{"formula": "bare (0001) surface of α-Al2O3", "case": "surface Al atom (bonded to 3 O, and to Cl of the adsorbate; 0.5 Å above the adsorbate-free surface's top heavy atom) beside the adsorbed product of the step SiMe3Cl → SiMe3* + Cl*, coverage = 0.73/nm2", "xc": "r2SCAN on r2SCAN+rVV10 geometries", "remark": "the product may have lower forms", "Bader charge of Al (ground state) [e]": 2.47, "Bader charge of Al (with the core hole, counting its charge) [e]": 2.90}